1. OCHCC(O)O* dissociation to CHCC(O)O* + O* at the (100) surface of iridium: RPBE//rev-vdW-DF2 (remark: not checked against measurements) reaction energy (each species adsorbed separately) 0.17 eV
2. *CH2C(O)CHC(O)O + *O → *CHC(O)CHC(O)O + *OH on Rh(100): RPBE//rev-vdW-DF2 (remark: not checked against measurements) reaction energy (each species adsorbed separately) 0.10 eV